Calculated properties

VAsO4 [Cmcm] was studied in HSE06 hybrid DFT, where its enthalpy of formation equals -1.9 eV atom⁻¹.

Within r2SCAN meta-GGA, Ga3O4 [No. 186] is found to have an enthalpy of formation of -1.9 eV atom⁻¹.

Within r2SCAN meta-GGA, NiPd2 [No. 20] is found to have an enthalpy of formation of 0.0 eV atom⁻¹.

Within r2SCAN+U, CrF40LiNi7Y7 [No. 1] is found to have an enthalpy of formation of -3.4 eV atom⁻¹.